DFT results

Formula; Symmetry; Case; Theory; Remark; Result; lab value
Fe₃Co₄; I4mm; -; DFT (PBEsol); -; enthalpy of formation 0.02 eV/atom; -
CdZnP₂S₆; C2; 2D sheet, 2-layer slab; HSE06 hybrid DFT; -; theoretical energy gap 3.25 eV; -
D023 ZrAl3; I4/mmm; (100) surface, 10.0 Å film; r2SCAN meta-GGA; -; "avg. NN distance rNN 2.821 Å; slab thickness d between the centres of the outermost atoms 8.352 Å; minimum interatomic distance 2.780 Å"; -
NbWN₂Cl₂; Cm; 2D sheet, 2-layer slab; PBE+D3(BJ); doubtful; work function 4.07 eV; -
(0001) hexagonal Ni₃Sn surface; -; 10.6 Å thin film; optB88-vdW; doubtful: it includes the strain energy of another functional's geometry; γ_surf 1.66 J/m^2; -
MgZn₂O₃; Cm; -; DFT (PBE); -; "lattice parameter a 11.93 Å; b lattice parameter 3.294 Å; c-axis length 7.736 Å"; -
(100) orthorhombic BaH₂ surface; -; 13.3 Å thin film; SCAN; -; E_vac − E_CBM 1.75 eV; -
CdO; -; (001)-oriented film, thickness t ≈ 12 Å; DFT (PBEsol); -; theoretical energy gap 0.00 eV; -
SnGe₂SiO₈; C2; gallium replacing germanium, sublattice concentration 1/4; DFT (PBEsol); -; energy of substitution 2.18 eV; -
(0001) β-Si₃N₄ surface; -; 5.8 Å thin film; PET-MAD-S 1.6 (machine-learned potential); -; γ_surf 2.89 J/m^2; Si3N4 (phase not stated): mean surface energy = 1.8 J/m² (clean powder surface)
hexagonal close-packed Zn; -; -; DFT (PBEsol); -; ρλ product along [001] 7.396 10⁻¹⁶ Ω m²; -
Li₃LaBi₂; -; (10-10)-oriented film, thickness of about 12 Å, with substitution of the outermost Li by In; DFT (PBEsol); -; electronic density of states near the Fermi level (within about 0.2 eV) 0.358 states/eV per atom; -